Relaxed structures from a DFT study of Ru(Me-amd)2(CO)2 adsorbed on Ru(0001) precovered with 5.0 CH3 per nm²

They can include metastable forms and reference structures, such as a clean host or a free molecule. Learned potentials proposed many of the starting structures, and made any amorphous part.

A slab (C18H42N4O2Ru101), relaxed in rev-vdW-DF2 with the first 50 atoms held:
167
Lattice="13.5531 0 0 -6.7765 11.7373 0 0 0 27.5" pbc="T T F"
Ru 0 1.565 6
Ru 2.711 1.565 6
Ru 5.421 1.565 6
Ru 8.132 1.565 6
Ru 10.842 1.565 6
Ru -1.355 3.912 6
Ru 1.355 3.912 6
Ru 4.066 3.912 6
Ru 6.777 3.912 6
Ru 9.487 3.912 6
Ru -2.711 6.26 6
Ru 0 6.26 6
Ru 2.711 6.26 6
Ru 5.421 6.26 6
Ru 8.132 6.26 6
Ru -4.066 8.607 6
Ru -1.355 8.607 6
Ru 1.355 8.607 6
Ru 4.066 8.607 6
Ru 6.776 8.607 6
Ru -5.421 10.955 6
Ru -2.711 10.955 6
Ru 0 10.955 6
Ru 2.711 10.955 6
Ru 5.421 10.955 6
Ru 1.355 0.782 8.138
Ru 4.066 0.782 8.138
Ru 6.777 0.782 8.138
Ru 9.487 0.782 8.138
Ru 12.198 0.782 8.138
Ru 0 3.13 8.138
Ru 2.711 3.13 8.138
Ru 5.421 3.13 8.138
Ru 8.132 3.13 8.138
Ru 10.843 3.13 8.138
Ru -1.355 5.477 8.138
Ru 1.355 5.477 8.138
Ru 4.066 5.477 8.138
Ru 6.777 5.477 8.138
Ru 9.487 5.477 8.138
Ru -2.711 7.825 8.138
Ru 0 7.825 8.138
Ru 2.711 7.825 8.138
Ru 5.421 7.825 8.138
Ru 8.132 7.825 8.138
Ru -4.066 10.172 8.138
Ru -1.355 10.172 8.138
Ru 1.355 10.172 8.138
Ru 4.066 10.172 8.138
Ru 6.777 10.172 8.138
Ru 1.354 3.924 10.248
Ru 1.361 8.604 10.246
Ru 0.014 1.566 10.266
Ru 2.697 1.557 10.264
Ru 5.436 1.552 10.261
Ru 8.133 1.571 10.286
Ru 10.833 1.57 10.27
Ru -1.36 3.929 10.27
Ru 4.067 3.922 10.263
Ru 6.793 3.899 10.258
Ru 9.478 3.929 10.286
Ru -2.725 6.249 10.283
Ru -0.004 6.254 10.267
Ru 2.699 6.262 10.272
Ru 5.438 6.274 10.278
Ru 8.132 6.255 10.267
Ru -4.066 8.601 10.264
Ru -1.354 8.599 10.272
Ru 4.093 8.586 10.299
Ru 6.77 8.588 10.278
Ru 2.716 10.947 10.269
Ru 5.411 10.945 10.272
Ru -5.43 10.966 10.266
Ru -2.708 10.958 10.252
Ru 0.003 10.969 10.259
Ru 9.493 0.746 12.347
Ru 4.068 0.835 12.325
Ru 12.219 0.834 12.3
Ru -0.029 3.137 12.319
Ru 2.737 3.108 12.302
Ru 5.415 3.089 12.31
Ru 8.131 3.134 12.327
Ru 10.873 3.128 12.335
Ru -1.371 5.512 12.321
Ru 4 5.462 12.339
Ru 0.022 7.814 12.344
Ru -2.703 7.851 12.343
Ru 1.33 10.125 12.319
Ru -4.022 10.177 12.314
Ru -1.393 10.165 12.317
Ru 6.772 10.216 12.335
Ru 1.372 0.765 12.387
Ru 6.799 0.76 12.398
Ru 1.314 5.442 12.382
Ru 6.77 5.425 12.387
Ru 8.161 7.81 12.388
Ru 2.672 7.854 12.351
Ru 4.03 10.236 12.376
Ru 9.448 5.495 12.451
Ru 5.406 7.824 12.537
C 6.948 8.618 13.847
C 5.313 6.074 13.887
C 4.091 2.388 14.017
C -2.673 9.465 14.048
C -1.319 2.421 14.05
C 1.273 8.577 14.069
H 9.824 0.54 14.334
C 3.573 11.262 14.25
H 5.012 2.914 14.389
H 11.303 2.906 14.444
H 3.233 2.967 14.443
H -2.66 8.413 14.433
O 6.969 9.743 14.437
C 1.397 0.736 14.536
H 4.084 1.389 14.511
H 12.274 1.41 14.506
H -0.467 2.989 14.495
C 1.185 5.265 14.53
O 4.313 5.549 14.463
H 0.399 7.991 14.468
H 2.188 8.086 14.49
H 1.199 9.587 14.53
H -3.585 9.949 14.477
H -1.789 9.975 14.508
C 6.876 0.637 14.55
H 8.249 3.568 14.631
N 8.911 5.579 14.583
Ru 7.015 6.783 14.747
H 2.94 10.591 14.847
H 4.526 11.416 14.778
H 2.259 0.17 14.923
H 0.487 0.256 14.916
H 1.456 1.764 14.926
H 1.433 4.255 14.891
H 0.181 5.526 14.903
H 0.88 11.695 14.922
H 5.908 0.296 14.95
H 7.085 1.637 14.962
H 1.922 5.965 14.951
C 8.895 4.25 15.221
H -2.028 5.726 15.197
H 9.905 3.817 15.251
H 4.329 8.832 15.257
C 9.552 6.474 15.48
H 6.416 3.549 15.805
N 8.726 7.396 15.835
C -2.614 6.228 15.983
H 8.503 4.311 16.248
N 5.762 7.626 16.181
C 4.889 8.772 16.209
H -2.106 7.162 16.257
H 5.464 9.705 16.301
N 6.376 5.545 16.425
H -5.015 9.4 16.351
C 6.043 4.148 16.645
H 4.957 3.973 16.708
C 5.544 6.495 16.849
C -4.605 8.47 16.772
H -2.634 5.58 16.875
H -3.54 8.607 17.011
H 4.168 8.707 17.038
H 3.517 6.054 17.371
H 6.522 3.752 17.56
H 8.395 8.251 17.699
C 4.47 6.291 17.874
H 4.723 5.458 18.54
H 4.319 7.191 18.483

A slab (C18H42N4O2Ru101), relaxed in rev-vdW-DF2 with the first 50 atoms held:
167
Lattice="13.5531 0 0 -6.7765 11.7373 0 0 0 27.5" pbc="T T F"
Ru 0 1.565 6
Ru 2.711 1.565 6
Ru 5.421 1.565 6
Ru 8.132 1.565 6
Ru 10.842 1.565 6
Ru -1.355 3.912 6
Ru 1.355 3.912 6
Ru 4.066 3.912 6
Ru 6.777 3.912 6
Ru 9.487 3.912 6
Ru -2.711 6.26 6
Ru 0 6.26 6
Ru 2.711 6.26 6
Ru 5.421 6.26 6
Ru 8.132 6.26 6
Ru -4.066 8.607 6
Ru -1.355 8.607 6
Ru 1.355 8.607 6
Ru 4.066 8.607 6
Ru 6.776 8.607 6
Ru -5.421 10.955 6
Ru -2.711 10.955 6
Ru 0 10.955 6
Ru 2.711 10.955 6
Ru 5.421 10.955 6
Ru 1.355 0.782 8.138
Ru 4.066 0.782 8.138
Ru 6.777 0.782 8.138
Ru 9.487 0.782 8.138
Ru 12.198 0.782 8.138
Ru 0 3.13 8.138
Ru 2.711 3.13 8.138
Ru 5.421 3.13 8.138
Ru 8.132 3.13 8.138
Ru 10.843 3.13 8.138
Ru -1.355 5.477 8.138
Ru 1.355 5.477 8.138
Ru 4.066 5.477 8.138
Ru 6.777 5.477 8.138
Ru 9.487 5.477 8.138
Ru -2.711 7.825 8.138
Ru 0 7.825 8.138
Ru 2.711 7.825 8.138
Ru 5.421 7.825 8.138
Ru 8.132 7.825 8.138
Ru -4.066 10.172 8.138
Ru -1.355 10.172 8.138
Ru 1.355 10.172 8.138
Ru 4.066 10.172 8.138
Ru 6.777 10.172 8.138
Ru -0.005 1.572 10.273
Ru 2.727 1.566 10.272
Ru 5.415 1.551 10.269
Ru 8.134 1.562 10.256
Ru 10.837 1.558 10.267
Ru -1.353 3.907 10.27
Ru 1.356 3.916 10.252
Ru 4.063 3.907 10.276
Ru 6.784 3.913 10.276
Ru 9.48 3.912 10.273
Ru -2.706 6.265 10.272
Ru 0.009 6.257 10.261
Ru 2.702 6.261 10.27
Ru 5.425 6.264 10.275
Ru 8.131 6.268 10.27
Ru -4.071 8.607 10.255
Ru -1.36 8.598 10.273
Ru 1.357 8.602 10.273
Ru 4.065 8.608 10.253
Ru 6.782 8.597 10.275
Ru -5.415 10.952 10.276
Ru -2.719 10.967 10.272
Ru 0 10.962 10.273
Ru 2.717 10.963 10.273
Ru 5.416 10.955 10.274
Ru 1.346 0.753 12.345
Ru 4.067 0.782 12.333
Ru 12.217 0.763 12.347
Ru 0.031 3.152 12.347
Ru 5.401 3.156 12.348
Ru 10.858 3.164 12.341
Ru 4.108 5.45 12.338
Ru 9.517 5.447 12.341
Ru -1.388 5.471 12.336
Ru 6.757 5.473 12.35
Ru -2.749 7.844 12.349
Ru 0.008 7.844 12.345
Ru 1.317 10.148 12.335
Ru -1.321 10.174 12.341
Ru 6.776 10.216 12.338
Ru 6.786 0.808 12.367
Ru 9.474 0.791 12.366
Ru 2.683 3.125 12.363
Ru 8.135 3.09 12.352
Ru 1.355 5.463 12.362
Ru 2.743 7.824 12.357
Ru 8.149 7.831 12.369
Ru 5.405 7.851 12.359
Ru 4.05 10.145 12.359
Ru -4.045 10.153 12.37
C 8.126 1.579 14.065
C 1.316 3.926 14.051
C -2.671 4.696 14.058
C 5.4 4.678 14.056
C -4.053 8.614 14.072
C 4.048 8.613 14.062
C 0.014 9.378 14.059
C -6.768 11.722 14.067
H 6.313 5.208 14.446
H 0.912 0.499 14.49
H 12.665 0.513 14.49
H 7.223 1.073 14.497
H 9.023 1.068 14.508
H 8.116 2.62 14.488
H 0.418 3.4 14.479
H 2.211 3.392 14.464
H 5.42 3.668 14.541
H 10.886 3.664 14.5
H 1.321 4.954 14.503
H -1.774 5.223 14.48
H 4.524 5.212 14.512
H 9.987 5.219 14.481
H -3.154 8.089 14.496
H 3.163 8.077 14.499
H 4.961 8.102 14.473
H 8.603 8.099 14.508
H 0.012 8.334 14.475
H 4.042 9.648 14.498
H -4.038 9.652 14.502
H -0.894 9.887 14.476
H 0.901 9.894 14.511
H 6.779 10.692 14.51
H 5.071 0.384 15.384
H 3.56 2.086 15.58
H 8.227 5.463 15.61
H 6.697 7.12 15.816
H 8.645 3.877 16.298
C 5.411 0.202 16.418
H 3.311 3.633 16.432
H -0.509 11.255 16.392
C 3.639 2.591 16.563
C 8.289 4.887 16.554
C 6.392 7.189 16.872
H 5.472 7.783 16.93
H -2.188 11.429 16.949
C 5.745 1.485 17.114
N 4.989 2.583 17.06
N 7.015 4.785 17.207
H 9.066 5.361 17.188
H 2.922 2.102 17.254
H 7.184 7.737 17.409
H 7.998 0.019 17.505
C 6.216 5.822 17.465
N 6.774 1.689 17.934
C 7.767 0.724 18.322
N 5.29 5.459 18.348
H 4.051 7.173 18.321
H 8.7 1.243 18.586
Ru 6.061 3.534 18.642
C 4.25 6.269 18.919
H 3.313 5.693 18.98
H 7.455 0.136 19.205
C 4.925 2.804 19.93
H 4.504 6.589 19.946
C 7.293 4.012 19.961
O 4.193 2.419 20.745
O 8.084 4.242 20.778

A slab (C18H42N4O2Ru101), relaxed in rev-vdW-DF2 with the first 50 atoms held:
167
Lattice="13.5531 0 0 -6.7765 11.7373 0 0 0 27.5" pbc="T T F"
Ru 0 1.565 6
Ru 2.711 1.565 6
Ru 5.421 1.565 6
Ru 8.132 1.565 6
Ru 10.842 1.565 6
Ru -1.355 3.912 6
Ru 1.355 3.912 6
Ru 4.066 3.912 6
Ru 6.777 3.912 6
Ru 9.487 3.912 6
Ru -2.711 6.26 6
Ru 0 6.26 6
Ru 2.711 6.26 6
Ru 5.421 6.26 6
Ru 8.132 6.26 6
Ru -4.066 8.607 6
Ru -1.355 8.607 6
Ru 1.355 8.607 6
Ru 4.066 8.607 6
Ru 6.776 8.607 6
Ru -5.421 10.955 6
Ru -2.711 10.955 6
Ru 0 10.955 6
Ru 2.711 10.955 6
Ru 5.421 10.955 6
Ru 1.355 0.782 8.138
Ru 4.066 0.782 8.138
Ru 6.777 0.782 8.138
Ru 9.487 0.782 8.138
Ru 12.198 0.782 8.138
Ru 0 3.13 8.138
Ru 2.711 3.13 8.138
Ru 5.421 3.13 8.138
Ru 8.132 3.13 8.138
Ru 10.843 3.13 8.138
Ru -1.355 5.477 8.138
Ru 1.355 5.477 8.138
Ru 4.066 5.477 8.138
Ru 6.777 5.477 8.138
Ru 9.487 5.477 8.138
Ru -2.711 7.825 8.138
Ru 0 7.825 8.138
Ru 2.711 7.825 8.138
Ru 5.421 7.825 8.138
Ru 8.132 7.825 8.138
Ru -4.066 10.172 8.138
Ru -1.355 10.172 8.138
Ru 1.355 10.172 8.138
Ru 4.066 10.172 8.138
Ru 6.777 10.172 8.138
Ru -2.705 6.265 10.234
Ru 8.136 1.549 10.297
Ru 10.836 1.546 10.276
Ru -0.008 1.568 10.263
Ru 2.729 1.574 10.266
Ru 5.428 1.555 10.283
Ru -1.37 3.92 10.255
Ru 1.376 3.913 10.264
Ru 4.056 3.906 10.264
Ru 6.781 3.899 10.26
Ru 9.5 3.927 10.268
Ru -0.015 6.252 10.293
Ru 2.705 6.263 10.286
Ru 5.419 6.267 10.264
Ru 8.152 6.271 10.257
Ru -4.07 8.614 10.259
Ru -1.356 8.594 10.258
Ru 1.365 8.607 10.279
Ru 4.061 8.613 10.271
Ru 6.784 8.599 10.268
Ru -5.411 10.944 10.274
Ru -2.723 10.955 10.272
Ru 0.007 10.975 10.274
Ru 2.693 10.956 10.284
Ru 5.41 10.974 10.278
Ru 1.348 0.8 12.305
Ru 4.072 0.773 12.314
Ru 8.181 3.148 12.319
Ru 10.851 3.12 12.312
Ru -0.02 3.184 12.288
Ru 5.425 3.163 12.315
Ru 9.467 5.406 12.346
Ru 1.354 5.482 12.338
Ru 4.109 5.462 12.324
Ru 6.744 5.474 12.29
Ru -2.714 7.78 12.308
Ru 5.424 7.823 12.301
Ru 0.027 7.874 12.342
Ru -1.372 10.189 12.276
Ru 6.796 10.15 12.301
Ru 6.81 0.798 12.414
Ru 9.495 0.784 12.421
Ru 12.309 0.803 12.383
Ru 2.729 3.117 12.397
Ru 2.739 7.827 12.389
Ru 8.117 7.809 12.383
Ru 1.308 10.112 12.389
Ru -4.06 10.187 12.382
Ru 4.136 10.175 12.412
Ru -1.344 5.505 12.531
C 5.492 4.679 14.039
C -0.06 4.655 14.084
C 0.039 0.752 14.197
H 1.185 0.803 14.237
H 0.183 3.557 14.246
C 8.998 4.34 14.201
C -2.1 6.673 14.23
H -2.754 7.626 14.219
N 0.455 8.998 14.158
H -1.236 10.367 14.227
H 8.304 3.446 14.333
H 0.93 5.185 14.311
C 4.663 9.998 14.336
H 5.517 3.607 14.377
N 6.996 0.895 14.54
H 4.581 5.107 14.506
H 6.364 5.169 14.524
C 7.876 7.68 14.514
N 2.614 8.097 14.512
C -3.963 10.473 14.516
N 9.342 0.687 14.624
H 4.915 1.067 14.591
C 2.732 3.096 14.554
H 11.355 1.203 14.692
H 9.939 4.05 14.696
H -0.242 1.631 14.796
H 8.514 5.135 14.79
H -2.717 5.988 14.83
H -1.221 6.973 14.815
H 6.995 7.099 14.832
Ru 2.705 10.241 14.791
H -3.455 11.399 14.832
H 6.602 11.578 14.77
H 2.745 4.132 14.93
H 8.775 7.213 14.945
H 4.495 7.265 14.872
H 7.762 8.686 14.926
C -0.654 9.649 14.866
H -4.983 10.501 14.919
H 1.847 2.6 14.976
H 3.614 2.587 14.96
H -0.679 4.887 14.964
H -3.443 9.616 14.969
O 5.622 9.751 15.022
C 1.433 8.543 15.082
C 8.112 0.893 15.245
C 5.76 1.113 15.293
C 10.481 1.311 15.337
H -1.37 8.932 15.286
C 3.514 7.309 15.362
H 10.303 2.383 15.512
H 3.124 6.284 15.473
H -0.264 10.296 15.667
H 5.745 2.106 15.775
H 5.59 0.358 16.078
H 0.537 6.972 16.233
H 10.711 0.825 16.296
H 3.658 7.76 16.354
C 0.972 7.974 16.404
C 3.043 10.28 16.616
C 8.063 1.23 16.718
H 7.817 2.299 16.844
H 0.21 8.596 16.885
H 1.799 7.867 17.112
H 7.28 0.657 17.231
H 9.006 1.034 17.229
O 3.28 10.273 17.762
